DFT results

According to r2SCAN+U, Ta2MoO6 [P-31m] has an rms displacement of Ta along c at 298 K of 0.067 Å, a square root of the mean-square displacement (MSD) of Ta along an axis normal to c at 298 K of 0.057 Å, an rms displacement of Mo along c at 298 K of 0.053 Å, a square root of the mean-square displacement (MSD) of Mo along an axis normal to c at 298 K of 0.055 Å, an rms displacement of O along c at 298 K of 0.074 Å and a square root of the mean-square displacement (MSD) of O along an axis normal to c at 298 K of 0.071 Å. At the r2SCAN+rVV10 level, TlCu(CO3)(OH) [P63/m] shows an rms displacement of C along c at 298 K of 0.104 Å, a square root of the mean-square displacement (MSD) of C along an axis normal to c at 298 K of 0.109 Å, an rms displacement of O along c at 298 K of 0.111 Å and a square root of the mean-square displacement (MSD) of O along an axis normal to c at 298 K of 0.140 Å. At the r2SCAN+rVV10 level, ScPSe2S2 [P-1] shows a u_rms(Sc) along a at 298 K of 0.099 Å, a u_rms(Sc) along b at 298 K of 0.108 Å, an rms displacement of Sc along c at 298 K of 0.135 Å, a u_rms(P) along a at 298 K of 0.097 Å, a u_rms(P) along b at 298 K of 0.102 Å and an rms displacement of P along c at 298 K of 0.130 Å. According to r2SCAN meta-GGA, Ca(HSeO3)2·H2O [P-1] has a u_rms(Se) along a at 298 K of 0.112 Å, a u_rms(Se) along b at 298 K of 0.100 Å, an rms displacement of Se along c at 298 K of 0.102 Å, a u_rms(O) along a at 298 K of 0.138 Å, a u_rms(O) along b at 298 K of 0.129 Å and an rms displacement of O along c at 298 K of 0.128 Å. According to r2SCAN meta-GGA, LaBiCu2O2S2 [P4mm] has an rms displacement of O along c at 298 K of 0.095 Å, a square root of the mean-square displacement (MSD) of O along an axis normal to c at 298 K of 0.081 Å, an rms displacement of S along c at 298 K of 0.098 Å and a square root of the mean-square displacement (MSD) of S along an axis normal to c at 298 K of 0.098 Å. According to r2SCAN+rVV10, PbICl [Pnma] has a u_rms(Cl) along a at 298 K of 0.126 Å, a u_rms(Cl) along b at 298 K of 0.129 Å and an rms displacement of Cl along c at 298 K of 0.131 Å. At the r2SCAN+rVV10 level, Sr3US6 [R-3c] shows an rms displacement of Sr along c at 298 K of 0.113 Å, a square root of the mean-square displacement (MSD) of Sr along an axis normal to c at 298 K of 0.108 Å, an rms displacement of U along c at 298 K of 0.089 Å, a square root of the mean-square displacement (MSD) of U along an axis normal to c at 298 K of 0.078 Å, an rms displacement of S along c at 298 K of 0.113 Å and a square root of the mean-square displacement (MSD) of S along an axis normal to c at 298 K of 0.113 Å. At the r2SCAN+rVV10 level, HgInPSe [R3m] shows an rms displacement of Se along c at 298 K of 0.113 Å and a square root of the mean-square displacement (MSD) of Se along an axis normal to c at 298 K of 0.149 Å.